Calculated properties

Task: estimate the r2SCAN+rVV10 shifted to the HSE06 gap result for Tl2TiBr6 in Fm-3m.
Answer: refractive index at long wavelengths 2.30, electronic permittivity 5.30, refractive index at 589 nm 2.52, onset of direct absorption at 1 per μm 2.62 eV, computed onset above band gap 0.15 eV and onset of direct absorption at 10 per μm 2.96 eV

Q: What does r2SCAN+rVV10 shifted to the HSE06 gap give for NaDySe2 in R-3m?
A: The refractive index at long wavelengths is 2.36, the electronic permittivity is 5.56, the refractive index at 589 nm is 2.51, the birefringence at long wavelengths is 0.130, the birefringence at 589 nm is 0.175 and the Abbe number is 12.

Q: What does r2SCAN+U shifted to the HSE06 gap give for cubic Be3 Ge3 Mn4 O12 Se1 in P$\bar{4}$3n?
A: The refractive index at long wavelengths is 1.79, the electronic permittivity is 3.21, the refractive index at 589 nm is 1.82, the Abbe number is 32, the onset of direct absorption at 1 per μm is 4.03 eV and the computed onset above band gap is 0.14 eV.

Task: estimate the r2SCAN+rVV10 shifted to the HSE06 gap result for triclinic C$_{12}$H$_{12}$Cl$_{3}$N$_{2}$Sb in P$\bar{1}$.
Answer: refractive index at long wavelengths 1.85, electronic permittivity 3.43, refractive index at 589 nm 1.90, birefringence at long wavelengths 0.219, birefringence at 589 nm 0.243 and Abbe number 22

Q: What does r2SCAN shifted to the HSE06 gap give for triclinic Be8 Na5 O11 Rb1 in P$\bar{1}$?
A: The refractive index at long wavelengths is 1.58, the electronic permittivity is 2.48, the refractive index at 589 nm is 1.59, the birefringence at long wavelengths is 0.025, the birefringence at 589 nm is 0.027 and the Abbe number is 60.

Q: What does r2SCAN+rVV10 shifted to the HSE06 gap give for Tl2YBiSe4 in P2/m?
A: The refractive index at long wavelengths is 3.30, the electronic permittivity is 10.9, the refractive index at 589 nm is 4.11, the birefringence at long wavelengths is 0.130, the birefringence at 589 nm is 0.240 and the onset of direct absorption at 1 per μm is 1.72 eV.

Task: estimate the r2SCAN shifted to the HSE06 gap result for Rb2Zn2TeO6 in C2/m.
Answer: refractive index at long wavelengths 1.78, electronic permittivity 3.17, refractive index at 589 nm 1.81, birefringence at long wavelengths 0.058, birefringence at 589 nm 0.062 and Abbe number 44

Task: estimate the r2SCAN+U shifted to the HSE06 gap result for K2Fe2O(AsO4)2 in Pnma.
Answer: refractive index at long wavelengths 1.79, electronic permittivity 3.20, refractive index at 589 nm 1.84, birefringence at long wavelengths 0.051, birefringence at 589 nm 0.069 and Abbe number 20

Task: estimate the r2SCAN shifted to the HSE06 gap result for rhombohedral O12 Tc1 Y6 in R$\bar{3}$.
Answer: refractive index at long wavelengths 2.16, electronic permittivity 4.65, refractive index at 589 nm 2.22, birefringence at long wavelengths 0.052, birefringence at 589 nm 0.029 and onset of direct absorption at 1 per μm 1.75 eV

Task: estimate the r2SCAN+rVV10 shifted to the HSE06 gap result for Rb2K3InI6 in C2/m.
Answer: refractive index at long wavelengths 1.84, electronic permittivity 3.38, refractive index at 589 nm 1.90, birefringence at long wavelengths 0.009, birefringence at 589 nm 0.011 and Abbe number 17

Task: estimate the r2SCAN+rVV10 shifted to the HSE06 gap result for hexagonal As1 Ba1 Ca1 H1 in P6$_{3}$mc.
Answer: refractive index at long wavelengths 2.40, electronic permittivity 5.74, refractive index at 589 nm 2.69, birefringence at long wavelengths 0.068, birefringence at 589 nm 0.079 and onset of direct absorption at 1 per μm 2.46 eV

Task: estimate the r2SCAN+rVV10 shifted to the HSE06 gap result for triclinic C$_{6}$H$_{10}$N$_{4}$O$_{8}$S$_{2}$Zn in P$\bar{1}$.
Answer: refractive index at long wavelengths 1.68, electronic permittivity 2.83, refractive index at 589 nm 1.70, birefringence at long wavelengths 0.171, birefringence at 589 nm 0.187 and Abbe number 45